Computed values

We ran DFT (PBEsol) on NbV2Sn [#40] and found that its minimum optical phonon frequency ω_min at the Γ point (imaginary modes negative) is 92.79 cm^-1.

We ran DFT (PBEsol) on HfZrIr2Co2In2 [#115] (-0.8% equibiaxial strain in (001)) and found that its ⟨σ_∥⟩ (tension positive) is -1.641 GPa.

We ran MACE-MPA-0 (machine-learned potential) on KLiSn4I10 [#97] (remark: without LO-TO splitting) and found that its highest Γ-point phonon frequency is 140 cm^-1.

We ran DFT (PBEsol) on AuCuS [#63] (remark: doubtful: the gap is so narrow that the bands may be crossed or inverted) and found that its computed direct band gap is 0.623 eV.

We ran TASK on C14H14N4O4 [#2] (under 4 GPa) (remark: doubtful) and found that its electron effective mass is 2.14 m_e.

When MgHfRh4Zn2 [#123] is calculated with PET-MAD-S 1.6 (machine-learned potential) (remark: without LO-TO splitting), the highest Γ-point phonon frequency is 323 cm^-1.

When CdSiBr6 [#148] is calculated with BEEF-vdW (remark: doubtful), the hole eff. mass (directional harmonic avg.) is 1.817 m_e.

We ran N12 on MoCr2InB4 [#47] and found that its density of states within about 0.2 eV of the Fermi energy is 0.556 states/eV per atom.